Formula, Space group, Theory, TO phonon at Γ [cm⁻¹], experiment
rock-salt SnTe, Fm-3m, LDA, 34.1, "zone-centre TO phonon 3.2 meV (rock salt, 4 K)"